First-principles data

DFT (r2SCAN) gives an O atom (bonded to 2 In and 2 Ga; 3.03 Å from the defect) at an O vacancy holding two H (charge 0; as two H on metals; the missing O was bonded to 2 In, 1 Ga and 1 Zn; nearest metals Ga at 2.1 Å, In at 2.2 Å, Zn at 2.3 Å, In at 2.5 Å and Zn at 3.2 Å) in amorphous InGaZnO4 (a-InGaZnO4) (remark: such values missed their lab check; a learned potential made the glass) a C_Q(¹⁷O) of -2.32 MHz and an EFG asymmetry parameter η of 0.33.